Relaxed structures from a DFT study of these cases:
- the reaction Hf(SCH3)* + F* + CH3SH(g) → Hf(SCH3)2* + HF(g) at a top Hf atom (originally bonded to 6 F; already out on the surface, 6.3 Å from its lattice site) on fluorinated monoclinic HfO2(-111), with 18.3 F per nm²
- the reaction Hf(SCH3)2* + 2 F* → Hf vacancy + HfF2(SCH3)2(g) at a top Hf atom (originally bonded to 6 F; already out on the surface, 6.3 Å from its lattice site) on fluorinated monoclinic HfO2(-111), with 18.3 F per nm²
- the reaction Hf* + 4 F* → Hf vacancy + HfF4(g) at a top Hf atom (originally bonded to 6 F; already out on the surface, 6.3 Å from its lattice site) on fluorinated monoclinic HfO2(-111), with 18.3 F per nm²
- the reaction Hf* + 4 F* + 2 CH3SH(g) → Hf vacancy + HfF2(SCH3)2(g) + 2 HF(g) at a top Hf atom (originally bonded to 6 F; already out on the surface, 6.3 Å from its lattice site) on fluorinated monoclinic HfO2(-111), with 18.3 F per nm²
- a top Hf atom (originally bonded to 6 F; already out on the surface, 6.3 Å from its lattice site) carrying 1 SCH3 (the surface has 1 F fewer) on fluorinated monoclinic HfO2(-111), with 18.3 F per nm²
- a top Hf atom (originally bonded to 6 F; already out on the surface, 6.3 Å from its lattice site) carrying 2 SCH3 (the surface has 2 F fewer) on fluorinated monoclinic HfO2(-111), with 18.3 F per nm²

They can include metastable forms and reference structures, such as a clean host or a free molecule. Learned potentials proposed many of the starting structures, and made any amorphous part.

A slab (C2F46H6Hf36O48S2), relaxed in r2SCAN+rVV10 with the first 48 atoms held:
140
Lattice="11.8704 0 0 -4.9449 11.0328 0 0 0 30" pbc="T T F"
F 9.338 1.95 6.002
F 3.736 5.632 6
F -1.868 9.308 6
F 6.496 1.331 6.55
F 0.893 5.012 6.549
F 7.156 8.689 6.55
F 2.478 2.904 6.79
F 8.741 6.584 6.793
F 3.136 10.257 6.793
F -0.059 2.375 6.91
F 6.208 6.051 6.912
F 0.603 9.726 6.913
F 7.902 3.656 7.112
F 2.297 7.333 7.113
F -3.308 11.009 7.113
F 10.588 0.273 7.436
F 4.982 3.952 7.436
F -0.624 7.63 7.437
O 4.238 0.622 7.831
Hf 9.644 2.478 7.787
O -1.368 4.301 7.831
Hf 4.039 6.155 7.787
O 4.898 7.978 7.832
Hf -1.566 9.832 7.787
Hf 6.326 0.195 8.047
Hf 0.721 3.875 8.045
Hf 6.986 7.552 8.046
Hf 3.796 2.488 8.232
Hf -1.809 6.166 8.234
Hf 4.457 9.844 8.233
F 8.348 0.873 8.5
F 2.743 4.551 8.499
F -2.862 8.229 8.502
Hf 0.484 0.349 8.714
Hf 6.749 4.027 8.713
Hf 1.143 7.705 8.713
F 1.806 2.053 8.871
O 5.873 2.157 8.941
F 8.072 5.729 8.873
O 0.267 5.835 8.941
F 2.467 9.407 8.875
O 6.533 9.512 8.942
O -0.677 2.062 9.205
O 5.588 5.74 9.205
O -0.017 9.419 9.206
O 8.494 3.226 9.455
O 2.889 6.904 9.455
O -2.716 10.583 9.456
O 3.815 2.932 10.163
O -1.799 6.583 10.174
O 4.479 10.265 10.163
O 6.601 0.212 10.473
O 0.989 3.888 10.49
O 7.276 7.532 10.491
O 0.21 0.248 10.816
O 6.486 3.936 10.823
O 0.868 7.608 10.811
Hf 5.478 1.983 11.1
Hf -0.097 5.653 11.084
Hf 6.183 9.316 11.083
O 4.2 0.415 11.229
O 4.88 7.773 11.246
Hf -0.298 2.314 11.309
O -1.403 4.102 11.301
Hf 5.98 5.982 11.323
Hf 0.368 9.677 11.3
O 9.619 1.691 11.55
Hf 8.531 3.485 11.522
O 4.03 5.372 11.547
Hf 2.93 7.17 11.504
Hf -2.678 10.815 11.508
O -1.566 9.028 11.569
Hf 8.351 0.111 11.676
Hf 2.756 3.813 11.713
Hf -2.87 7.465 11.736
O 1.764 1.851 11.956
O 2.403 9.222 11.973
O 8.045 5.505 12.061
O 7.231 1.908 12.336
O 1.647 5.604 12.343
O -3.958 9.242 12.329
O 4.402 2.829 12.639
O -1.17 6.531 12.625
O 5.123 10.21 12.61
O -0.266 2.547 13.353
O 6.009 6.248 13.366
O 0.448 10.06 13.359
O 2.65 0.045 13.592
O 3.326 7.483 13.563
O 8.82 3.644 13.737
O 2.348 3.643 13.845
F 0.813 7.496 13.84
O 3.092 10.963 13.803
F 0.2 0.046 13.93
O -3.224 7.301 13.898
Hf 1.497 1.766 14.028
F 6.323 3.749 14.031
Hf 2.155 9.151 14.105
Hf 7.71 5.44 14.191
F -0.078 4.881 14.324
F 6.184 8.596 14.342
F 5.512 1.397 14.506
Hf 7.641 1.903 14.547
Hf -1.14 7.021 14.534
Hf 5.148 10.652 14.546
Hf 4.353 3.363 14.635
Hf 1.902 5.656 14.675
Hf -3.646 9.278 14.761
O 9.687 1.481 14.937
O 3.951 5.283 14.865
O -1.564 8.89 14.929
Hf 4.817 7.075 15.048
Hf -0.732 10.735 15.048
Hf -1.335 3.307 15.189
F 3.193 1.805 15.345
F -2.215 5.524 15.339
F 3.937 9.23 15.387
F 0.41 2.151 15.687
F 6.567 6.084 15.731
F 0.982 9.517 15.695
F 2.605 7.231 15.798
F -2.876 10.753 15.923
F 0.209 6.602 15.951
F 6.446 10.258 16.023
F 7.359 0.812 16.122
F 1.831 4.528 16.21
S 8.074 3.635 16.299
F 8.085 8.182 16.298
F 5.128 3.25 16.382
F 4.492 0.166 16.858
F 4.942 7.463 16.899
S -1.033 3.663 17.589
H 1.344 3.251 17.9
H 7.084 2.323 18.01
C 7.507 3.325 17.981
H 0.372 1.781 18.164
H 6.746 4.069 18.202
C 0.426 2.856 18.32
H 8.371 3.424 18.633
H 0.384 3.07 19.385

A slab (C2F46H6Hf36O48S2), relaxed in r2SCAN+rVV10 with the first 48 atoms held:
140
Lattice="11.8704 0 0 -4.9449 11.0328 0 0 0 30" pbc="T T F"
F 9.338 1.95 6.002
F 3.736 5.632 6
F -1.868 9.308 6
F 6.496 1.331 6.55
F 0.893 5.012 6.549
F 7.156 8.689 6.55
F 2.478 2.904 6.79
F 8.741 6.584 6.793
F 3.136 10.257 6.793
F -0.059 2.375 6.91
F 6.208 6.051 6.912
F 0.603 9.726 6.913
F 7.902 3.656 7.112
F 2.297 7.333 7.113
F -3.308 11.009 7.113
F 10.588 0.273 7.436
F 4.982 3.952 7.436
F -0.624 7.63 7.437
O 4.238 0.622 7.831
Hf 9.644 2.478 7.787
O -1.368 4.301 7.831
Hf 4.039 6.155 7.787
O 4.898 7.978 7.832
Hf -1.566 9.832 7.787
Hf 6.326 0.195 8.047
Hf 0.721 3.875 8.045
Hf 6.986 7.552 8.046
Hf 3.796 2.488 8.232
Hf -1.809 6.166 8.234
Hf 4.457 9.844 8.233
F 8.348 0.873 8.5
F 2.743 4.551 8.499
F -2.862 8.229 8.502
Hf 0.484 0.349 8.714
Hf 6.749 4.027 8.713
Hf 1.143 7.705 8.713
F 1.806 2.053 8.871
O 5.873 2.157 8.941
F 8.072 5.729 8.873
O 0.267 5.835 8.941
F 2.467 9.407 8.875
O 6.533 9.512 8.942
O -0.677 2.062 9.205
O 5.588 5.74 9.205
O -0.017 9.419 9.206
O 8.494 3.226 9.455
O 2.889 6.904 9.455
O -2.716 10.583 9.456
O 3.816 2.931 10.164
O -1.798 6.579 10.172
O 4.479 10.268 10.167
O 6.603 0.214 10.481
O 0.992 3.882 10.489
O 7.275 7.541 10.494
O 0.213 0.247 10.818
O 6.484 3.937 10.823
O 0.868 7.608 10.812
Hf 5.483 1.983 11.1
Hf -0.089 5.648 11.081
Hf 6.168 9.325 11.099
O 4.198 0.417 11.226
O 4.875 7.774 11.236
Hf -0.299 2.312 11.309
O -1.401 4.101 11.3
Hf 5.98 5.989 11.325
Hf 0.37 9.679 11.3
O 9.617 1.695 11.543
Hf 8.53 3.489 11.523
Hf 2.93 7.168 11.507
Hf -2.674 10.817 11.498
O 4.035 5.37 11.554
O -1.571 9.027 11.564
Hf 8.363 0.112 11.692
Hf 2.76 3.808 11.716
Hf -2.867 7.457 11.721
O 1.767 1.844 11.963
O 2.403 9.221 11.971
O 8.039 5.511 12.055
O 7.234 1.916 12.34
O 1.649 5.597 12.34
O -3.962 9.244 12.347
O 4.401 2.823 12.64
O -1.163 6.525 12.615
O 5.13 10.212 12.633
O -0.27 2.526 13.351
O 6.023 6.304 13.367
O 0.437 10.062 13.353
O 2.627 0.013 13.593
O 3.319 7.48 13.565
O 8.809 3.669 13.733
O 2.344 3.633 13.848
F 0.818 7.488 13.835
O 3.071 10.968 13.813
O -3.201 7.296 13.885
Hf 1.482 1.757 14.034
F 6.308 3.774 14.02
F 0.186 0.021 14.06
Hf 2.145 9.152 14.095
Hf 7.704 5.453 14.194
F -0.077 4.874 14.317
F 6.189 8.666 14.449
F 5.505 1.397 14.506
Hf 7.629 1.923 14.546
Hf -1.123 7.003 14.524
Hf 4.345 3.363 14.634
Hf 5.104 10.669 14.614
Hf 1.914 5.648 14.677
Hf -3.578 9.277 14.656
O 3.967 5.287 14.845
O 9.658 1.523 14.907
O -1.529 8.878 14.913
Hf 4.815 7.094 15.062
Hf -0.729 10.738 15.062
Hf -1.346 3.321 15.198
F 3.192 1.786 15.334
F -2.214 5.531 15.348
F 3.887 9.209 15.392
F 0.412 2.197 15.689
F 6.572 6.109 15.735
F 0.983 9.528 15.694
F 2.607 7.204 15.81
F 0.22 6.586 15.947
F -2.882 10.734 15.909
F 7.36 0.832 16.125
F 1.857 4.518 16.211
F 8.037 8.279 16.249
F 6.15 10.445 16.229
S 8.056 3.659 16.295
F 5.116 3.24 16.381
F 4.488 0.16 16.873
F 4.914 7.432 16.92
S -1.058 3.66 17.598
H 1.318 3.277 17.941
H 7.069 2.356 18.014
C 7.482 3.361 17.978
H 0.367 1.78 18.134
H 6.715 4.101 18.188
C 0.399 2.849 18.329
H 8.344 3.473 18.632
H 0.332 3.025 19.4

A slab (C2F46H6Hf36O48S2), relaxed in r2SCAN+rVV10 with the first 48 atoms held:
140
Lattice="11.8704 0 0 -4.9449 11.0328 0 0 0 30" pbc="T T F"
F 9.338 1.95 6.002
F 3.736 5.632 6
F -1.868 9.308 6
F 6.496 1.331 6.55
F 0.893 5.012 6.549
F 7.156 8.689 6.55
F 2.478 2.904 6.79
F 8.741 6.584 6.793
F 3.136 10.257 6.793
F -0.059 2.375 6.91
F 6.208 6.051 6.912
F 0.603 9.726 6.913
F 7.902 3.656 7.112
F 2.297 7.333 7.113
F -3.308 11.009 7.113
F 10.588 0.273 7.436
F 4.982 3.952 7.436
F -0.624 7.63 7.437
O 4.238 0.622 7.831
Hf 9.644 2.478 7.787
O -1.368 4.301 7.831
Hf 4.039 6.155 7.787
O 4.898 7.978 7.832
Hf -1.566 9.832 7.787
Hf 6.326 0.195 8.047
Hf 0.721 3.875 8.045
Hf 6.986 7.552 8.046
Hf 3.796 2.488 8.232
Hf -1.809 6.166 8.234
Hf 4.457 9.844 8.233
F 8.348 0.873 8.5
F 2.743 4.551 8.499
F -2.862 8.229 8.502
Hf 0.484 0.349 8.714
Hf 6.749 4.027 8.713
Hf 1.143 7.705 8.713
F 1.806 2.053 8.871
O 5.873 2.157 8.941
F 8.072 5.729 8.873
O 0.267 5.835 8.941
F 2.467 9.407 8.875
O 6.533 9.512 8.942
O -0.677 2.062 9.205
O 5.588 5.74 9.205
O -0.017 9.419 9.206
O 8.494 3.226 9.455
O 2.889 6.904 9.455
O -2.716 10.583 9.456
O 3.812 2.929 10.166
O -1.798 6.583 10.173
O 4.48 10.266 10.161
O 6.598 0.214 10.472
O 0.991 3.885 10.492
O 7.275 7.534 10.487
O 0.211 0.249 10.816
O 6.486 3.935 10.821
O 0.867 7.606 10.811
Hf 5.475 1.985 11.103
Hf -0.092 5.651 11.083
Hf 6.183 9.316 11.082
O 4.198 0.417 11.235
O 4.879 7.773 11.243
Hf -0.295 2.314 11.313
O -1.403 4.102 11.3
Hf 5.977 5.983 11.315
Hf 0.366 9.678 11.299
Hf 8.532 3.483 11.515
O 4.03 5.371 11.542
Hf 2.929 7.167 11.506
Hf -2.681 10.819 11.514
O 9.619 1.691 11.55
O -1.568 9.031 11.569
Hf 8.351 0.111 11.671
Hf 2.757 3.81 11.723
Hf -2.868 7.468 11.729
O 1.76 1.85 11.971
O 2.399 9.221 11.968
O 8.045 5.505 12.052
O 7.232 1.911 12.336
O 1.65 5.601 12.344
O -3.959 9.242 12.328
O 4.408 2.836 12.647
O -1.168 6.534 12.622
O 5.122 10.208 12.608
O -0.27 2.557 13.355
O 6.01 6.247 13.357
O 0.444 10.057 13.359
O 2.64 0.043 13.602
O 3.33 7.494 13.564
O 8.817 3.651 13.735
O 3.093 10.96 13.791
F 0.195 0.045 13.923
O 2.342 3.634 13.852
O -3.222 7.295 13.89
F 0.818 7.487 13.854
Hf 1.478 1.768 14.053
F 6.33 3.742 14.054
Hf 2.154 9.153 14.101
Hf 7.704 5.443 14.17
F -0.083 4.89 14.317
F 6.183 8.585 14.331
F 5.507 1.391 14.508
Hf 7.639 1.89 14.542
Hf -1.138 7.013 14.529
Hf 5.149 10.647 14.544
Hf 4.351 3.353 14.652
Hf 1.906 5.633 14.698
O 3.966 5.278 14.834
Hf -3.649 9.272 14.764
O 9.688 1.475 14.932
O -1.562 8.879 14.924
Hf 4.818 7.071 15.043
Hf -0.736 10.726 15.048
Hf -1.369 3.329 15.18
F -2.231 5.516 15.339
F 3.187 1.796 15.357
F 3.931 9.232 15.389
F 0.366 2.125 15.707
F 6.572 6.06 15.722
F 0.977 9.493 15.693
F 2.629 7.201 15.813
F -2.867 10.732 15.934
F 0.207 6.587 15.962
F 6.463 10.232 16.008
F 7.357 0.769 16.099
F 1.907 4.502 16.222
S 8.094 3.574 16.327
F 8.101 8.155 16.291
F 5.145 3.25 16.391
F 4.505 0.155 16.857
F 4.972 7.476 16.888
S -0.746 3.767 17.505
H 9.27 5.34 17.886
H 7.101 2.151 17.95
C 7.625 3.101 18.006
H -0.996 6.076 18.089
C -1.594 5.183 18.268
H 6.968 3.878 18.39
H 8.538 3.021 18.591
H -1.639 5.005 19.341

A slab (C2F46H6Hf36O48S2), relaxed in r2SCAN+rVV10 with the first 48 atoms held:
140
Lattice="11.8704 0 0 -4.9449 11.0328 0 0 0 30" pbc="T T F"
F 9.338 1.95 6.002
F 3.736 5.632 6
F -1.868 9.308 6
F 6.496 1.331 6.55
F 0.893 5.012 6.549
F 7.156 8.689 6.55
F 2.478 2.904 6.79
F 8.741 6.584 6.793
F 3.136 10.257 6.793
F -0.059 2.375 6.91
F 6.208 6.051 6.912
F 0.603 9.726 6.913
F 7.902 3.656 7.112
F 2.297 7.333 7.113
F -3.308 11.009 7.113
F 10.588 0.273 7.436
F 4.982 3.952 7.436
F -0.624 7.63 7.437
O 4.238 0.622 7.831
Hf 9.644 2.478 7.787
O -1.368 4.301 7.831
Hf 4.039 6.155 7.787
O 4.898 7.978 7.832
Hf -1.566 9.832 7.787
Hf 6.326 0.195 8.047
Hf 0.721 3.875 8.045
Hf 6.986 7.552 8.046
Hf 3.796 2.488 8.232
Hf -1.809 6.166 8.234
Hf 4.457 9.844 8.233
F 8.348 0.873 8.5
F 2.743 4.551 8.499
F -2.862 8.229 8.502
Hf 0.484 0.349 8.714
Hf 6.749 4.027 8.713
Hf 1.143 7.705 8.713
F 1.806 2.053 8.871
O 5.873 2.157 8.941
F 8.072 5.729 8.873
O 0.267 5.835 8.941
F 2.467 9.407 8.875
O 6.533 9.512 8.942
O -0.677 2.062 9.205
O 5.588 5.74 9.205
O -0.017 9.419 9.206
O 8.494 3.226 9.455
O 2.889 6.904 9.455
O -2.716 10.583 9.456
O 3.809 2.926 10.186
O -1.777 6.597 10.163
O 4.472 10.272 10.166
O 6.586 0.213 10.473
O 1.005 3.855 10.517
O 7.279 7.56 10.461
O 0.228 0.26 10.809
O 6.484 3.935 10.834
O 0.866 7.61 10.812
Hf 5.482 1.997 11.128
Hf -0.069 5.634 11.103
Hf 6.143 9.331 11.078
O 4.884 7.77 11.206
O 4.206 0.418 11.306
Hf -0.296 2.308 11.304
O -1.402 4.105 11.302
Hf 5.984 5.994 11.298
Hf 0.386 9.666 11.292
O 9.595 1.692 11.518
Hf 8.529 3.484 11.545
O 4.055 5.361 11.55
Hf 2.933 7.149 11.516
Hf -2.667 10.835 11.471
O -1.574 9.048 11.589
Hf 8.344 0.121 11.694
Hf -2.852 7.449 11.669
Hf 2.771 3.809 11.769
O 1.866 1.804 12.011
O 8.041 5.56 12.005
O 2.403 9.218 11.967
O 1.682 5.596 12.293
O -3.983 9.265 12.304
O 7.193 1.881 12.362
O -1.176 6.536 12.611
O 5.149 10.225 12.644
O 4.434 2.855 12.721
O -0.257 2.412 13.277
O 6.008 6.278 13.364
O 0.466 10.012 13.353
O 3.464 7.586 13.526
O 8.567 3.668 13.648
O -2.419 10.915 13.773
O 3.08 10.978 13.812
O -3.224 7.298 13.858
F 0.84 7.452 13.93
O 2.284 3.614 13.965
Hf 1.349 1.789 14.065
Hf 7.717 5.422 14.138
Hf 2.185 9.095 14.104
F -4.802 11.009 14.245
F -0.045 4.985 14.273
F 6.267 3.779 14.386
Hf -3.503 9.245 14.431
Hf 7.698 1.977 14.597
Hf -1.143 6.852 14.558
Hf 5.03 10.711 14.608
F 5.566 1.367 14.661
Hf 4.281 3.314 14.742
F 6.232 8.721 14.655
O 9.682 1.61 14.88
O 3.907 5.263 14.904
O -1.521 8.801 14.943
Hf 1.793 5.508 14.985
Hf 4.827 7.037 15.013
Hf -0.649 10.664 14.995
F 3.196 1.624 15.314
F -2.439 5.6 15.425
F 3.893 9.235 15.44
F 6.674 6.14 15.729
F 1.053 9.6 15.721
F 2.564 7.242 15.754
F 0.52 1.913 15.926
F 7.567 0.72 16.147
F 0.185 6.526 16.077
F -3.755 9.645 16.268
F 10.631 0.012 16.517
F 4.886 3.165 16.547
F 1.926 4.398 16.493
S 8.155 3.454 16.736
Hf 10.439 2.217 16.787
F 4.897 7.383 16.885
F -0.898 10.795 16.864
F -0.681 3.937 16.958
H 6.789 1.908 18.008
C 7.153 2.919 18.164
H 6.323 3.611 18.253
H 3.712 11.014 18.476
H 5.261 10.274 18.946
H 7.808 2.97 19.029
S 10.33 1.653 19.107
C 9.49 0.027 19.175
H 4.172 10.938 20.189

A slab (C2F46H6Hf36O48S2), relaxed in r2SCAN+rVV10 with the first 48 atoms held:
140
Lattice="11.8704 0 0 -4.9449 11.0328 0 0 0 30" pbc="T T F"
F 9.338 1.95 6.002
F 3.736 5.632 6
F -1.868 9.308 6
F 6.496 1.331 6.55
F 0.893 5.012 6.549
F 7.156 8.689 6.55
F 2.478 2.904 6.79
F 8.741 6.584 6.793
F 3.136 10.257 6.793
F -0.059 2.375 6.91
F 6.208 6.051 6.912
F 0.603 9.726 6.913
F 7.902 3.656 7.112
F 2.297 7.333 7.113
F -3.308 11.009 7.113
F 10.588 0.273 7.436
F 4.982 3.952 7.436
F -0.624 7.63 7.437
O 4.238 0.622 7.831
Hf 9.644 2.478 7.787
O -1.368 4.301 7.831
Hf 4.039 6.155 7.787
O 4.898 7.978 7.832
Hf -1.566 9.832 7.787
Hf 6.326 0.195 8.047
Hf 0.721 3.875 8.045
Hf 6.986 7.552 8.046
Hf 3.796 2.488 8.232
Hf -1.809 6.166 8.234
Hf 4.457 9.844 8.233
F 8.348 0.873 8.5
F 2.743 4.551 8.499
F -2.862 8.229 8.502
Hf 0.484 0.349 8.714
Hf 6.749 4.027 8.713
Hf 1.143 7.705 8.713
F 1.806 2.053 8.871
O 5.873 2.157 8.941
F 8.072 5.729 8.873
O 0.267 5.835 8.941
F 2.467 9.407 8.875
O 6.533 9.512 8.942
O -0.677 2.062 9.205
O 5.588 5.74 9.205
O -0.017 9.419 9.206
O 8.494 3.226 9.455
O 2.889 6.904 9.455
O -2.716 10.583 9.456
O 3.794 2.901 10.186
O -1.788 6.578 10.183
O 4.483 10.305 10.16
O 6.604 0.192 10.484
O 1.016 3.875 10.535
O 7.261 7.561 10.491
O 0.217 0.269 10.805
O 6.476 3.944 10.819
O 0.881 7.611 10.825
Hf 5.484 1.983 11.109
Hf -0.111 5.656 11.12
Hf 6.154 9.337 11.104
O 4.849 7.783 11.213
O 4.206 0.413 11.251
Hf -0.275 2.308 11.257
O -1.382 4.087 11.284
Hf 5.969 6.001 11.3
Hf 0.374 9.681 11.306
Hf 8.537 3.506 11.52
Hf 2.934 7.164 11.481
O -1.566 9.031 11.547
Hf -2.673 10.825 11.503
O 9.67 1.699 11.612
O 4.004 5.366 11.553
Hf 8.38 0.114 11.718
Hf -2.856 7.473 11.733
Hf 2.796 3.755 11.798
O 8.021 5.555 11.986
O 2.435 9.222 12.006
O 1.756 1.821 12.072
O 7.239 1.896 12.284
O -3.968 9.276 12.309
O 1.622 5.601 12.382
O 5.077 10.159 12.631
O 4.481 2.837 12.688
O -1.15 6.505 12.691
F -0.144 2.669 13.334
O 5.966 6.336 13.328
O 0.445 9.988 13.37
O 8.689 3.689 13.584
O 3.211 7.355 13.587
O -2.261 10.974 13.585
O 8.031 0.015 13.916
O 2.393 3.659 13.935
O -3.223 7.357 13.852
Hf 7.632 5.401 14.085
Hf 2.159 9.155 14.095
O 0.173 0.116 14.192
Hf 1.499 1.623 14.176
F 0.727 7.465 14.273
Hf 7.689 2.113 14.439
Hf 2.072 5.684 14.481
F 6.196 8.741 14.51
F 5.645 1.318 14.637
O 6.45 3.773 14.554
Hf -3.565 9.377 14.574
Hf 5.18 10.76 14.633
F 9.764 1.684 14.672
F 0.006 5.124 14.718
Hf -1.314 6.911 14.673
Hf 4.51 3.376 14.778
O 4.034 5.303 14.949
O -1.506 8.857 14.989
Hf 4.875 7.118 15.121
Hf -0.691 10.707 15.097
F 3.324 1.699 15.222
F 3.947 9.137 15.272
F 9.26 5.508 15.401
F 6.659 6.202 15.713
F 1.159 9.736 15.74
F 0.696 2.469 15.881
F 2.566 7.184 15.851
F -2.88 10.875 15.872
F 7.966 8.538 16.249
F 7.709 1.77 16.306
F 1.798 4.802 16.388
F 5.63 10.698 16.489
F 4.726 3.185 16.656
F 10.113 3.405 16.7
Hf -0.029 4.076 17.032
F 4.914 7.413 16.981
F -0.542 11.005 16.962
S -0.808 6.502 17.275
H 1.447 7.304 17.782
H 0.198 8.568 17.937
C 0.442 7.525 18.129
H 10.418 1.912 18.66
H 0.033 0.983 18.97
S 0.482 3.344 19.215
H 0.345 7.315 19.192
C -0.569 1.83 19.288
H 11 1.707 20.325

A slab (C2F46H6Hf36O48S2), relaxed in r2SCAN+rVV10 with the first 48 atoms held:
140
Lattice="11.8704 0 0 -4.9449 11.0328 0 0 0 30" pbc="T T F"
F 9.338 1.95 6.002
F 3.736 5.632 6
F -1.868 9.308 6
F 6.496 1.331 6.55
F 0.893 5.012 6.549
F 7.156 8.689 6.55
F 2.478 2.904 6.79
F 8.741 6.584 6.793
F 3.136 10.257 6.793
F -0.059 2.375 6.91
F 6.208 6.051 6.912
F 0.603 9.726 6.913
F 7.902 3.656 7.112
F 2.297 7.333 7.113
F -3.308 11.009 7.113
F 10.588 0.273 7.436
F 4.982 3.952 7.436
F -0.624 7.63 7.437
O 4.238 0.622 7.831
Hf 9.644 2.478 7.787
O -1.368 4.301 7.831
Hf 4.039 6.155 7.787
O 4.898 7.978 7.832
Hf -1.566 9.832 7.787
Hf 6.326 0.195 8.047
Hf 0.721 3.875 8.045
Hf 6.986 7.552 8.046
Hf 3.796 2.488 8.232
Hf -1.809 6.166 8.234
Hf 4.457 9.844 8.233
F 8.348 0.873 8.5
F 2.743 4.551 8.499
F -2.862 8.229 8.502
Hf 0.484 0.349 8.714
Hf 6.749 4.027 8.713
Hf 1.143 7.705 8.713
F 1.806 2.053 8.871
O 5.873 2.157 8.941
F 8.072 5.729 8.873
O 0.267 5.835 8.941
F 2.467 9.407 8.875
O 6.533 9.512 8.942
O -0.677 2.062 9.205
O 5.588 5.74 9.205
O -0.017 9.419 9.206
O 8.494 3.226 9.455
O 2.889 6.904 9.455
O -2.716 10.583 9.456
O 3.797 2.892 10.188
O -1.786 6.596 10.167
O 4.471 10.296 10.171
O 6.603 0.185 10.505
O 1.011 3.87 10.521
O 7.26 7.555 10.483
O 0.221 0.278 10.796
O 6.478 3.935 10.819
O 0.884 7.621 10.821
Hf 5.489 1.982 11.122
Hf -0.113 5.66 11.123
Hf 6.136 9.338 11.099
Hf -0.282 2.314 11.237
O 4.863 7.774 11.237
O 4.204 0.416 11.298
O -1.391 4.085 11.265
Hf 5.983 5.995 11.291
Hf 0.398 9.669 11.311
Hf 8.533 3.496 11.523
O 4.026 5.358 11.532
Hf 2.934 7.155 11.491
Hf -2.667 10.836 11.479
O 9.665 1.697 11.614
O -1.563 9.052 11.575
Hf -2.844 7.459 11.722
Hf 8.384 0.101 11.769
Hf 2.796 3.783 11.787
O 8.024 5.545 11.99
O 2.47 9.199 12.043
O 1.756 1.831 12.057
O 7.232 1.892 12.306
O 1.643 5.597 12.34
O -3.968 9.295 12.267
O -1.203 6.492 12.637
O 4.482 2.844 12.709
O 5.123 10.185 12.657
F -0.191 2.682 13.322
O 5.974 6.281 13.336
O 0.517 10.03 13.343
O 8.66 3.676 13.598
O 3.271 7.312 13.585
O -2.346 10.975 13.701
O 2.402 3.695 13.919
O -3.272 7.342 13.861
F 0.731 7.518 13.946
O 8.058 0.024 13.96
Hf 1.455 1.731 14.149
Hf 7.661 5.395 14.109
Hf 2.179 9.09 14.158
O 0.216 0.157 14.328
Hf -3.531 9.353 14.432
Hf 7.688 2.111 14.486
F 0.026 5.174 14.514
Hf 2.003 5.721 14.537
F 6.269 8.739 14.549
F 5.66 1.351 14.671
O 6.43 3.801 14.688
Hf -1.259 6.875 14.678
Hf 5.208 10.791 14.696
F 9.763 1.718 14.768
Hf 4.479 3.407 14.777
O -1.535 8.883 14.823
O 4.012 5.321 15.027
Hf 4.916 7.108 15.033
Hf -0.623 10.688 14.974
F 3.317 1.632 15.15
F 4.009 9.107 15.209
F 9.289 5.518 15.44
F 6.739 6.314 15.718
F 2.323 7.414 15.737
F 1.158 9.847 15.75
F 0.96 2.434 15.947
F -0.316 6.976 16.338
F -3.782 9.397 16.302
F 7.697 1.886 16.366
F 1.768 4.906 16.386
F 5.447 10.69 16.563
F -1.09 10.754 16.799
F 4.8 7.351 16.903
S 4.243 3.017 17.244
H 6.118 4.445 17.745
Hf 1.465 3.393 17.889
H 4.577 5.334 17.92
C 5.087 4.392 18.092
S -0.858 3.947 18.24
F 1.544 1.597 18.449
H 0.102 6.179 18.603
H -1.624 6.099 18.964
C -0.675 5.578 19.067
H 5.072 4.158 19.154
F 2.241 4.42 19.27
H -0.453 5.422 20.119
